Simulation summary

MACE-MPA-0+D3(BJ) (machine-learned potential) gives Rb2TeSe2 (Cmc21) (remark: without LO-TO splitting) a highest zone-center phonon of 189 cm-1.